{"formula": "4H-SiC", "case": "complex of a F-for-C substitution and a P-for-C substitution (F_{C}–P_{C}), 4H polytype, charge 0, on the C site with 4 Si at 1.89 Å", "xc": "DFT (r2SCAN)", "remark": "such values missed their lab check", "initial-state C 1s binding-energy shift from the perfect crystal (one atom 3.9 Å from the defect's centre, the higher in value of 2 sorts there) [eV]": 0.17, "initial-state C 1s binding-energy shift from the perfect crystal (one atom 4.1 Å from the defect's centre) [eV]": -0.24, "initial-state C 1s binding-energy shift from the perfect crystal (one atom 4.4 Å from the defect's centre, the lower in value of 2 sorts there) [eV]": -0.23, "initial-state C 1s binding-energy shift from the perfect crystal (one atom 4.4 Å from the defect's centre, the higher in value of 2 sorts there) [eV]": 0.26, "initial-state C 1s binding-energy shift from the perfect crystal (one atom 4.9 Å from the defect's centre) [eV]": 0.31}